When the reaction N-H* + Hf(NMe2)4 → N-Hf(NMe2)3* + HNMe2 (Hf(NMe2)4 = tetrakis(dimethylamido)hafnium) at a full inhibitor layer of (dimethylamino)trimethylsilane (bound by SiMe3(NMe2) + H* → SiC3H9* + C2H7N; 2.0 per nm²) on β-Si3N4(0001) with 6.0 OH and 6.0 NH per nm² (1.50 nm² cell, gas at 10 Pa) is calculated with transition-state theory on optB88-vdW//r2SCAN+rVV10 (remark: not checked against measurements; from a constrained structure, not a true saddle; the final products' energy is unknown; the slab has a lower form; with estimated vibrations), the lg(r_net / s⁻¹) per site, competing pathways excluded, T = 150 °C is -66.0, the lg(r_net / s⁻¹) per site, competing pathways excluded, T = 250 °C is -53.9 and the lg(r_net / s⁻¹) per site, competing pathways excluded, T = 350 °C is -45.7.